Calculated properties

| Formula | Symmetry | System | Method | Remark | EA [eV] | measured |
|---|---|---|---|---|---|---|
| (110)-oriented SrMg₂NiF₈ surface | #65 | outermost layer a half-occupied layer of Mg, subsurface F, from the bulk band edges | r2SCAN+U | - | 2.4 | - |
| CdZn3Se4 | P-43m | (110) surface, ending in Se over 2 Zn, from the bulk band edges | DFT-HSE06 | - | 4.2 | - |
| (010)-oriented Cd(NH₃)₂B₆O₁₀N₂H₆ surface | #43 | outermost layer H, subsurface N, from the bulk band edges | DFT-HSE06 | - | 1.1 | - |
| (010)-oriented Tl₄Nb₂S₁₁ surface | #2 | outermost layer S, subsurface Tl, S, S, S, Nb and S, from the bulk band edges | DFT-HSE06 | - | 3.4 | - |
| Sr8RhSi2O14 | C2 | (001) surface, ending in SrO over O, from the bulk band edges | DFT-r2SCAN | - | 2.9 | - |
| (10-10)-oriented Y₆FeSi₂S₁₄ surface | #143 | outermost layer a half-occupied layer of Fe, subsurface S, S, Y and S, from the bulk band edges | DFT-HSE06 | - | 3.0 | - |
| (111)-oriented YCu₂O₄ surface | #15 | outermost layer O, subsurface Cu, from the bulk band edges | DFT-r2SCAN | - | 5.3 | - |
| (100)-oriented half-Heusler ThNiSn surface | - | outermost layer ThSn, subsurface Ni, from the bulk band edges | DFT-HSE06 | - | 3.5 | - |
| (101)-oriented ordered BeSn₀.₅Ge₀.₅P₂ surface | #82 | outermost layer P, subsurface Be, from the bulk band edges | DFT-r2SCAN | - | 4.3 | - |
| K2Ir(NH3)Cl5 | Pnma | (100) surface, ending in H over NH2 (out of NH2Cl), Cl (out of NH2Cl) and IrCl2, from the bulk band edges | DFT-HSE06 | - | 1.9 | - |
| (10-2)-oriented Y₂OS₂ surface | #14 | outermost layer S, subsurface Y, from the bulk band edges | DFT-r2SCAN | - | 2.8 | - |
| (011)-oriented TlCuHfS₃ surface | #63 | outermost layer Cu, subsurface S, from the bulk band edges | DFT-r2SCAN | - | 4.1 | - |
| (001)-oriented Ba₂Zn₂B₆O₁₃ surface | #2 | outermost layer O, subsurface Zn, from the bulk band edges | DFT-HSE06 | - | 1.8 | - |
| (101)-oriented K₂PO₃F surface | #62 | outermost layer F, subsurface F, from the bulk band edges | DFT-HSE06 | - | 0.7 | - |
| (001)-oriented Hg₂SnS₂Br₂ surface | #14 | outermost layer S, subsurface Hg, Hg (out of HgBr₂) and S, from the bulk band edges | r2SCAN+rVV10 | - | 3.9 | - |
| (011)-oriented ZnSiAsP surface | #24 | outermost layer a half-occupied layer of As, subsurface Zn, from the bulk band edges | DFT-r2SCAN | - | 3.5 | - |
| (001)-oriented ZnGa₂TeS₃ surface | #1 | outermost layer a half-occupied layer of Ga, subsurface Te, from the bulk band edges | DFT-HSE06 | - | 3.0 | - |
| (10-1)-oriented LiSrBO₃ surface | #14 | outermost layer LiO, subsurface O, from the bulk band edges | DFT-HSE06 | - | -0.2 | - |
| (010)-oriented Ca₂CoIrO₆ surface | #14 | outermost layer O, subsurface O, pattern: 2 of 2 that end so, from the bulk band edges | DFT-HSE06 | - | 5.3 | - |
| (001)-oriented RbCuCl₃ surface | #15 | outermost layer Cl, subsurface Cu, from the bulk band edges | DFT-r2SCAN | - | 6.5 | - |
| (0001)-oriented ordered W₀.₂₅Mo₀.₇₅SeS surface | #156 | outermost layer Se, subsurface Mo, Se, Se, Mo, Se, S and W, from the bulk band edges | r2SCAN+rVV10 | - | 4.7 | - |
| (10-10)-oriented hcp YH₃ surface | #185 | outermost layer H, subsurface YH, H and YH₃, from the bulk band edges | DFT-HSE06 | - | 2.6 | - |
| (110)-oriented Cs₃AlO₃ surface | #14 | outermost layer Cs, subsurface Cs, O (out of CsO), CsO, Cs, AlO, O, AlO, Cs, O (out of CsO) and CsO, from the bulk band edges | DFT-r2SCAN | - | -0.4 | - |
| (010)-oriented SiO₂ surface | #9 | outermost layer O, subsurface Si, from the bulk band edges | DFT-r2SCAN | - | 3.1 | SiO2 (amorphous): electron affinity 0.9 eV (298 K) |
| (001)-oriented Tb₂Si₂O₇ surface | #2 | outermost layer O, subsurface 2 O, from the bulk band edges | DFT-r2SCAN | 4f levels left out | 1.2 | - |
| (110)-oriented Ca₃SiO surface | #221 | outermost layer a half-occupied layer of Ca, subsurface CaSiO, from the bulk band edges | DFT-r2SCAN | The ionisation energy lies outside the usual range, so it may be wrong | 1.4 | - |
| (010)-oriented RuGa₂ surface | #70 | outermost layer Ga, subsurface Ru, from the bulk band edges | DFT-r2SCAN | - | 4.3 | - |
| (210)-oriented GeF₃ surface | #225 | outermost layer F, subsurface F and Ge₂F₂, from the bulk band edges | DFT-HSE06 | - | 3.7 | - |
| (001)-oriented Ba₂FeO₄ surface | #14 | outermost layer Ba, subsurface O, from the bulk band edges | DFT-HSE06 | - | 1.9 | - |
| MnGeO4 | Cmmm | (110) surface, ending in O over Ge, from the bulk band edges | r2SCAN+U | - | 7.2 | - |
| (0001)-oriented ZrS₂ surface | #166 | outermost layer S, subsurface Zr, S and S, from the bulk band edges | r2SCAN+rVV10 | - | 5.5 | - |
| (110)-oriented Cs₃CoCl₅ surface | #140 | outermost layer Cs₂Cl₂, subsurface Cs, from the bulk band edges | r2SCAN+U+rVV10 | - | 2.7 | - |